[r²SCAN] amorphous InGaZnO4, O atom (bonded to 1 In and 3 Zn; 2.83 Å from the defect) at an O vacancy holding one H (charge +1; as H on metal; the missing O was bonded to 3 In; nearest metals In at 2.0 Å, In at 2.1 Å, In at 2.3 Å, Zn at 3.1 Å and In at 3.1 Å) (remark: not checked against measurements; a learned potential made the glass; without the cell's charged background, about 0.2 eV higher per unit of positive charge; with the core hole its sign may differ): initial-state ΔBE(O 1s) vs. the O mean in the defect-free film = 0.14 eV, initial-state chemical shift of the O 1s XPS binding energy from the same atom's defect-free value = -0.06 eV